Calculated properties

We ran r2SCAN meta-GGA on a Ga atom (with a share of the trapped electrons; neighbours O at 1.86, 1.88 and 2.01 Å; nearest metal In at 2.70 Å; 1.6 Å from the defect) at an O vacancy (charge 0; the missing O was bonded to 1 In and 2 Ga; nearest metals Ga at 1.6 Å, In at 1.6 Å, Ga at 2.7 Å, Ga at 3.0 Å and In at 3.2 Å) in amorphous In-Ga oxide (In:Ga = 1:1) (remark: such values missed their lab check; a learned potential made the glass) and found that its NQCC C_Q for Ga-71 is -21.3 MHz and its EFG asymmetry parameter η is 0.84. We ran transition-state theory on rev-vdW-DF2//r²SCAN+rVV10 (no better than guessing on published processes) on the initial uptake of tetrakis(dimethylamido)titanium with no inhibitor on bare Cu(111) versus amorphous SiO2 with 4.1 OH per nm² (precursor at 10 Pa) (remark: this method missed its lab check on sticking probabilities; first steps on ideal surfaces, not a film's selectivity; one patch of a glass that a learned potential made; the slab has a lower form; this approach missed its lab check on selectivity; uptake on Cu(111) may be too high; uptake on SiO2 may be too high) and found that its base-10 logarithm of the uptake rate on Cu(111) relative to SiO2 at 150 °C is -6.4, its base-10 logarithm of the uptake rate on Cu(111) relative to SiO2 at 250 °C is -6.3 and its base-10 logarithm of the uptake rate on Cu(111) relative to SiO2 at 350 °C is -5.1.